HSE06 predicts that Ba2O6SrW [C2/m] has a calculated direct band gap of 4.500 eV.
r²SCAN predicts that the (010) surface of YAlN2 [Pna21] (10.5 Å film) has a calculated direct band gap of 2.478 eV.
mTASK gives AlAs6In5 [P31m] a calculated direct band gap of 1.139 eV.
HSEsol gives the (11-20) surface of KIrS2 [R-3m] (7.4 Å film) a calculated direct band gap of 1.420 eV.
HSE06 gives a SiSr2(110) slab [Pnma] (film thickness 8.6 Å) (remark: doubtful) a calculated direct band gap of 0.363 eV.
HSE06 predicts that an ordered K0.5Li0.5CuBr2(001) slab [I222] (film thickness 8.3 Å) has a calculated direct band gap of 3.846 eV.
HISS+SOC predicts that ordered Mg0.5Cd0.5Se [Cm] has a calculated direct band gap of 2.706 eV.
HSE06+D3 predicts that a two-dimensional (2D) nanosheet of Br6Cu2Sn [R-3] (4L) has a calculated direct band gap of 1.642 eV.
HISS predicts that Pb4Se2SnTe3 [Imm2] has a calculated direct band gap of 0.816 eV.
r²SCAN gives the (001) surface of LiYF4 [I41/a] (13.3 Å film) a calculated direct band gap of 7.957 eV. In the lab, bulk LiYF4 (scheelite, I41/a) shows a band gap of 10.3 eV (single crystal).
HISS predicts that a NiSSe(001) slab [P2_13] (film thickness 11.3 Å) (remark: doubtful) has a calculated direct band gap of 0.434 eV.
vdW-DF3-opt1 gives a Ba3O6Y2(101) slab [I4/mmm] (film thickness 12.8 Å) a calculated direct band gap of 2.662 eV.
r²SCAN+D3(BJ)+SOC predicts that InN3Sc2 [Pmmn] has a calculated direct band gap of 1.417 eV.
r²SCAN predicts that the (001) surface of BaSiF6 [Fm-3m] (12.8 Å film) has a calculated direct band gap of 7.294 eV.
HISS gives CdSiN2 [Pna21] a calculated direct band gap of 4.136 eV.
HISS gives a BCsH4(001) slab [F-43m] (film thickness 14.4 Å) a calculated direct band gap of 7.252 eV.